Calculated properties

Q: What does RPBE ΔSCF on r2SCAN+rVV10 geometries give for a Sn atom (in C6H18N3Sn; bonded to 3 N, and to Ni of the surface) of reacted Sn(NMe2)4 (split into C6H18N3Sn (on Ni and Si) and C2H6N (on Si)) on bare NiSi (010) substrate (Pnma axes, b < a, c) (adsorbate coverage of 0.44 per nm²) (remark: not checked against measurements; the thin slab distorts; the surface is metastable, as it has a lower form; other products may be lower)?
A: The core-level Sn 3d5/2 binding-energy shift (relative to Sn bonded to 4 N in gaseous Sn(NMe2)4, after adding the adsorbate-free surface's work function) is -0.77 eV.

Task: estimate the PBEsol ΔSCF on r2SCAN+rVV10 geometries result for a Sn atom (bonded to 3 Co of the surface) of reacted SnCl4 (split into Sn (on Co) and 4 × Cl (on Co)) on adsorbate-free Co(0001) (adsorbate coverage of 1.19 per nm²) (remark: not checked against measurements; other products may be lower).
Answer: shift in Sn 3d5/2 core ionisation energy (binding energy plus adsorbate-free surface work function) relative to tin attached to 4 Cl in SnCl₄ gas -4.86 eV

Q: What does HSE06 ΔSCF on r2SCAN+rVV10 geometries give for a Sn atom (in C6H18N3Sn; bonded to 3 N) of reacted Sn(NMe2)4 (split into C6H18N3Sn (on In) and C2H6N (on P)) on pristine InP (110) facet (adsorbate coverage of 0.68 per nm²) (remark: not checked against measurements; other products may be lower)?
A: The Sn 3d5/2 core-level shift vs. Sn bonded to 4 N in gas-phase tetrakis(dimethylamido)tin is -0.99 eV.

Q: What does PBEsol ΔSCF on r2SCAN+rVV10 geometries give for a surface Sn atom (bonded to 5 O, and to O of the adsorbate; 2.0 Å below the adsorbate-free surface's top heavy atom) beside the adsorbed product of the step OH* + CF3COOH → O2CCF3* + H2O on hydroxylated rutile SnO₂(110) slab, 4.7 terminal OH and 4.7 μ-OH per nm² (adsorbate coverage of 0.78 per nm²) (remark: its lab check passed, but had no case like this; the product may have lower forms)?
A: The Sn 3d5/2 relative binding energy (substrate line set to zero) is 0.28 eV.